NbWTe4, sheet, +2% uniaxial strain in its plane, at right angles to a shortest lattice vector | r2SCAN | lateral strain ε_lat (in-plane) -0.218 %
Sb2S3 (antimony trisulfide), 2D sheet, -1.6% uniaxial strain along the shortest lattice vector | r2SCAN | lateral strain ε_lat (in-plane) 1.116 %